Computed values

Crystal & System & Functional & Remark & Result \\
\hline
(10-11)[1-210] symmetric tilt grain boundary in AlB2-type TiB2 & - & RPBE & not checked against measurements & work of separation (W_sep) 3.01 J/m2 \\
a-InGaZnO4 (cooling rate 3 K/ps) & O atom (bonded to 1 In, 1 Ga and 1 Zn; 3.17 Å from the defect) at an O vacancy holding one H (charge -1; as H on metal; the missing O was bonded to 3 In; nearest metals In at 1.9 Å, In at 1.9 Å, In at 2.0 Å, Zn at 2.9 Å and Ga at 3.5 Å) & r²SCAN & not checked against measurements; a learned potential made the glass; metals trap two of the electrons, and in HSE06 such forms are almost never as stable as charge +1; includes a lasting rearrangement of the glass; without the cell's charged background, about 0.2 eV higher per unit of positive charge; with the core hole its sign may differ & O 1s XPS binding energy shift (initial-state approximation) referenced to the mean of all O sites in the defect-free film -0.36 eV; ΔE_B(O 1s, initial state) with respect to the same site in the defect-free cell -0.07 eV \\
amorphous In-Ga-Zn oxide (In:Ga:Zn = 5:1:3) & O atom (neighbours Ga at 1.80 Å (which has 4 O), In at 2.16 Å (5 O), In at 2.18 Å (6 O); 3.27 Å from the defect) at an O vacancy (charge +1; the missing O was bonded to 3 In and 1 Zn; nearest metals Zn at 1.9 Å, In at 2.1 Å, In at 2.2 Å, In at 2.8 Å and Zn at 3.0 Å) & HSE06 on r2SCAN geometries & a learned potential made the glass; it may ionize in a larger cell; this form is never the stable one in HSE06 & integrated s spin density within the atom's PAW sphere 0.008 electrons; p-projected spin density integrated over the atomic PAW sphere 0.035 electrons \\
non-crystalline In–Ga–Zn oxide with [In]:[Ga]:[Zn] = 1:3:2 & O atom (bonded to 2 Ga and 1 Zn; 2.62 Å from the defect) at an O vacancy (charge 0; the missing O was bonded to 1 In, 1 Ga and 2 Zn; nearest metals Ga at 1.4 Å, Zn at 1.4 Å, In at 2.5 Å, Zn at 2.7 Å and Zn at 3.4 Å) & r²SCAN & not checked against measurements; a learned potential made the glass; with the core hole its sign may differ & O 1s XPS binding energy shift (initial-state approximation) referenced to the mean of all O sites in the defect-free film -0.31 eV; ΔE_B(O 1s, initial state) with respect to the same site in the defect-free cell -0.18 eV \\
wurtzite AlN with B on 25% of the cation sites & stress-free, one quasi-random Al36B12N48 cell & HSE06 & - & clamped static relative permittivity perpendicular to the c axis 8.54; ε_33^S (static) 10.96 \\
a-SiO2 (4.1 OH/nm²) & band of the umbrella of CH3 bonded to Si (2 modes per cell) at the reacting site after the step O-H* + SiMe3(NMe2) → O-SiMe2(NMe2)* + CH4, 1.5 nm² surface cell & PBEsol & not checked against measurements; one small patch, and a learned potential made the glass; the product may have lower forms & out-of-plane IR intensity per cell 43 km/mol \\
bare W(110) & reaction AlMe2(OiPr) → AlC4H10O* + CH3* (AlMe2(OiPr) = isopropoxodimethylaluminium) at a full inhibitor layer of (dimethylamino)trimethylsilane (bound by SiMe3(NMe2) → SiC5H14N* + ½ H2; 2.0 per nm²), less one molecule per cell,, 1.48 nm² cell, gas at 10 Pa & transition-state theory on rev-vdW-DF2//r2SCAN+rVV10 & not checked against measurements; from a constrained structure, not a true saddle; with estimated vibrations & Arrhenius activation energy referenced to the adsorbed state at 250 °C 0.14 eV; log10 of the rate constant from the adsorbed state in s⁻¹ at 250 °C 11.7; log10 of the backward rate constant (s⁻¹) at 250 °C 11.0; log10(forward TOF / s⁻¹) at 250 °C, without the back reaction 4.3 \\
anatase TiO2 co-doped with 1 Ga substituting for Ti and 1 interstitial Li per 8 formula units & minimum-energy configuration among those examined, at zero applied stress & PBEsol & the same calculation in r2SCAN+rVV10 missed its lab check; these methods wrongly put other TiO2 phases below rutile & E_rel (rutile reference) -83.4 meV per formula unit \\